Simulation summary

With DFT-HSE06, we obtain for a Pd-on-Ge substitution (Pd_Ge) in ordered GeSe0.75S0.25 [P-1] (ordered alloy, Wyckoff 2i, site coordination 1 S + 2 Se, d_avg = 2.53 Å) a highest thermodynamically stable charge state of 0.00 e and a q_min (lowest stable charge state) of -2 e.

With DD-RSH-CAM, we obtain for a Ba-on-Zn substitution (Ba_Zn) in cubic zinc(II) sulfide a highest thermodynamically stable charge state of 2 e and a q_min (lowest stable charge state) of 0.00 e.